{"compound": "rhombohedral V3Cr4", "space_group": "R-3", "system": "Ti incorporated on the Cr sublattice (Ti_Cr) (next to 8 Cr), sublattice concentration 1/16", "method": "DFT (LDA)", "near-Fermi-level density of states (DOS, window half-width ≈ 0.4 eV) [states/eV per atom]": 1.026}